Formula, Case, Theory, Remark, A_iso(²⁹Si) [MHz], ²⁹Si anisotropic hyperfine parameter b (with A∥ = a + 2b) [MHz]
4H-SiC, "defect pair of Al replacing Si and Al replacing Si, 4H polytype, charge 0, spin 1, on the quasi-cubic site of Si and the quasi-cubic site of Si, about Cs symmetry, nucleus: Si with 4 C at 1.84 to 1.89 Å, 1.84 Å from the atom with the most spin", PBEsol on HSE06 geometries, the ground state is unsure; probably depends on the cell's size; the isotropic part lacks core polarization, 7.11, -0.67